Calculated properties

Within r²SCAN, an O atom (bonded to 4 In; 3.94 Å from the defect) at an O vacancy holding one H (charge +1; as H on metal; the missing O was bonded to 3 In; nearest metals In at 2.1 Å, In at 2.3 Å, In at 2.5 Å, In at 3.1 Å and In at 3.2 Å) in amorphous In-Ga-Zn oxide (In:Ga:Zn = 4:1:1) (remark: not checked against measurements; a learned potential made the glass; without the cell's charged background, about 0.2 eV higher per unit of positive charge; with the core hole its sign may differ) is found to have an initial-state O 1s core-level binding energy shift relative to the O average in the defect-free film of -0.07 eV and an O 1s binding energy shift in the initial-state approximation, relative to the same atom without the defect of 0.08 eV.
A Zn atom (bonded to 4 O; 3.61 Å from the defect) at an O vacancy holding two H (charge 0; as two H on metals; the missing O was bonded to 2 Ga and 1 Zn; nearest metals Ga at 1.8 Å, Ga at 2.4 Å, Zn at 2.6 Å, Ga at 3.0 Å and Ga at 3.6 Å) in a-InGaZnO (In:Ga:Zn = 1:4:1) was studied in LAK on r2SCAN geometries (remark: such values missed their lab check; a learned potential made the glass; includes a lasting rearrangement of the glass), where its zinc-67 quadrupolar coupling C_Q equals -21.7 MHz.